Simulation summary

We ran r2SCAN+U+rVV10 on K2MnI2Br2 [C2/m] and found that its m*h,∥c is 0.60 mₑ and its hole effective mass along b is 1.1 mₑ.
We ran r²SCAN on SrMg4Si3 [P4/mmm, tetragonal] (remark: metallic, and in good metals electrons carry most of the heat) and found that its Pugh's ductility index (B/G) is 1.23, its P-wave velocity VP is 6.86 km/s, its S-wave velocity VS is 4.29 km/s, its average speed of sound is 4.72 km/s, its θD is 502 K and its theoretical minimum κL is 1.1 W m-1 K-1.
We ran r²SCAN on La2NiPdSi4 [Amm2, orthorhombic] (remark: metallic, and in good metals electrons carry most of the heat) and found that its Pugh's ductility index (B/G) is 1.78, its P-wave velocity VP is 5.68 km/s, its S-wave velocity VS is 3.21 km/s, its average speed of sound is 3.57 km/s, its θD is 400 K and its theoretical minimum κL is 0.95 W m-1 K-1.
When CaYRh2 [P4/mmm, tetragonal] is calculated with r²SCAN, the ε2 at 0.5 eV excluding the intraband (Drude) term is 28, the ε2 at 0.75 eV excluding the intraband (Drude) term is 30, the ε2 at 1 eV excluding the intraband (Drude) term is 33, the ε2 at 1.25 eV excluding the intraband (Drude) term is 20, the ε2 at 1.5 eV excluding the intraband (Drude) term is 13 and the ε2 at 2 eV excluding the intraband (Drude) term is 9.1.